DFT results

Compound, Case, Functional, Remark, Result
C dangling bond with three Si neighbors and an added F atom near the 4H-SiC(11-20)/SiO2 interface, "0.9 Å deep in the 4H-SiC, measured from interface 2", HISS, "one site in one model; the site was built around H, so may be tight; a lower structure may be missing; the passivant doesn't stay bonded at the defect; the defect moves or rebonds away from this site; its depth differs with its charge; not checked against measurements", energy required to remove the F atom to a free neutral atom at fixed defect charge -1 3.23 eV
V_O+F near the SiO2-on-Si(001) interface (model 3), "depth in a-SiO2 = 5.6 Å, relative to interface 1", r2SCAN, one site in one model; not checked against measurements, "energy required to remove the F atom to a free neutral atom at fixed defect charge 0 4.58 eV; dissociation energy to release a free F atom with the Fermi level at the VBM of Si (positive if bound) 5.30 eV; F binding energy with respect to the isolated atom, Fermi energy at the centre of the Si band gap (positive if binding is favourable) 4.92 eV; binding energy referenced to a single F atom in vacuum (n-type limit with E_F at the Si CBM, positive for exothermic binding) 4.58 eV"
an As vacancy with added F near the interface of Al2O3 on Ga-terminated GaAs(001), "1.7 Å into the GaAs from interface 1, the upper cation-terminated (001) face of GaAs against Al2O3", r2SCAN, one site in one model; the defect moves or rebonds away from this site; includes a wider rearrangement of the stack; not checked against measurements, energy required to remove the F atom to a free neutral atom at fixed defect charge +2 5.00 eV
oxygen vacancy with an added fluorine atom near the interface of monoclinic HfO2(001) deposited on amorphous SiO2, "depth in a-SiO2 = 2.0 Å, relative to interface 1", r2SCAN, one site in one model; a nearby site is lower; a lower state of another sort isn't counted; not checked against measurements, binding energy (positive if bound) relative to a free F atom (Fermi level at the CBM of monoclinic HfO2) 6.94 eV
F-decorated regular Ge-Ge bond near the Ge(001)/nitrided GeO2 interface, "in the germanium, 1.1 Å away from interface 2", HSE06, one site in one model; not checked against measurements, "energy required to remove the F atom to a free neutral atom at fixed defect charge 0 2.63 eV; dissociation energy to release a free F atom with the Fermi level at the VBM of Ge (positive if bound) 3.41 eV; F binding energy with respect to the isolated atom, Fermi energy at the centre of the Ge band gap (positive if binding is favourable) 3.07 eV"
an O vacancy with added F near the interface of amorphous La2O3 on amorphous SiO2, 1.8 Å into the amorphous La2O3 from interface 1, HISS, one site in one model; the defect moves or rebonds away from this site; a lower structure may be missing; includes a wider rearrangement of the stack; an unsure charge correction; not checked against measurements, "F binding energy with E_F at the valence band edge of a-La2O3 (free-atom reference, positive = bound) 6.17 eV"
an N vacancy with added F near the interface of SiO2 on the polar faces of GaN, "1.3 Å into the GaN from interface 1, the Ga face, (0001), of GaN against SiO2", HISS, one site in one model; the defect moves or rebonds away from this site; includes a wider rearrangement of the stack; a lower state of another sort isn't counted; its rebonding leaves an atom further out short of a bond; not checked against measurements, "F BE w.r.t. isolated atom (Fermi level at GaN VB maximum, positive = bound) 2.11 eV; F binding energy relative to the gas-phase atom (positive when bound, E_F midway between the VBM and CBM of GaN) 4.14 eV"
O vacancy with added F near the amorphous Hf0.5Zr0.5O2/amorphous SiO2 interface, "depth in a-Hf0.5Zr0.5O2 = 0.3 Å, relative to interface 1", HSE06, one site in one model; not checked against measurements, energy required to remove the F atom to a free neutral atom at fixed defect charge +1 6.89 eV; energy required to remove the F atom to a free neutral atom at fixed defect charge 0 4.65 eV
"interfacial N dangling bond backed by two Ga and one Al, with F added, in Si3N4 on the polar faces of Al0.25Ga0.75N", "1.1 Å inside Al0.25Ga0.75N from interface 2, Si3N4/Al0.25Ga0.75N on the (000-1) N face", HISS, "one site in one model; the site was built around H, so may be tight; a lower structure may be missing; a nearby site is lower; a lower state of another sort isn't counted; not checked against measurements", "energy required to remove the F atom to a free neutral atom at fixed defect charge 0 2.51 eV; F BE w.r.t. isolated atom (Fermi level at Al0.25Ga0.75N VB maximum, positive = bound) 2.51 eV"
"N substituting for O, with F added, near the a-HfO2/a-In2O3 interface", "depth in a-In2O3 = 2.3 Å, relative to interface 1", HISS, one site in one model; includes a wider rearrangement of the stack; its depth differs with its charge; an unsure charge correction; not checked against measurements, energy required to remove the F atom to a free neutral atom at fixed defect charge +6 4.35 eV
"Ge dangling bond backed by Si_2Ge, with added F, in the interface region of SiO2 on a strain-relaxed Si0.5Ge0.5(001) substrate", distance from interface 1 into the Si0.5Ge0.5: 0.9 Å, HISS, "one site in one model; the site was built around H, so may be tight; a lower structure may be missing; the passivant doesn't stay bonded at the defect; the defect moves or rebonds away from this site; not checked against measurements", energy required to remove the F atom to a free neutral atom at fixed defect charge -1 3.70 eV
"•N≡Ga3 dangling bond with an added F, near the interface of Al2O3 on GaN(0001)", "1.3 Å inside GaN from interface 2, Al2O3/GaN on the (000-1) N face", HISS, "one site in one model; the site was built around H, so may be tight; a lower structure may be missing; the passivant doesn't stay bonded at the defect; the defect moves or rebonds away from this site; its depth differs with its charge; not checked against measurements", "E_b vs. free F atom (E_F = E_c of GaN, > 0 if bound) 4.24 eV"